DFT results

formula; space group; case; functional; remark; result
Au3Cu2; Immm; (001) surface, 15.0 Å film; TM; -; density of states N(E) averaged over approximately EF ± 0.2 eV 0.306 states/eV per atom
PuRu; Pm-3m; (110) surface, 14.1 Å film; r2SCAN; doubtful; "density of states N(E) averaged over approximately EF ± 0.2 eV 1.357 states/eV per atom; spin polarization near EF 56.88 %; largest on-site spin moment 5.250 μB"
rhombohedral SrAu3; R-3m; (11-20) surface plane, 9.3 Å thick; r²SCAN+SOC; -; density of states N(E) averaged over approximately EF ± 0.2 eV 0.267 states/eV per atom
tetragonal Ca5RhPd4; P4/mmm; (110) surface plane, 7.4 Å thick; r²SCAN+SOC; doubtful; density of states N(E) averaged over approximately EF ± 0.2 eV 0.383 states/eV per atom
PuTe2; P4/nmm; (001) surface, 8.7 Å film; HSE06; -; "density of states N(E) averaged over approximately EF ± 0.2 eV 0.149 states/eV per atom; spin polarization near EF 22.20 %; largest on-site spin moment 4.950 μB"
AuAg8; I4/mmm; (100) surface, 8.6 Å film; PBEsol; -; density of states N(E) averaged over approximately EF ± 0.2 eV 0.318 states/eV per atom
ScZr2N3; -; film, in (10-10) orientation,, parent-cubic {211} orientation, thickness of about 11 Å, with replacement of the outermost nitrogen by oxygen; BEEF-vdW; -; density of states N(E) averaged over approximately EF ± 0.2 eV 0.376 states/eV per atom
Mg3RhAg2; P-3m1; (10-10) surface, 7.8 Å film; HSE06; doubtful; density of states N(E) averaged over approximately EF ± 0.2 eV 0.297 states/eV per atom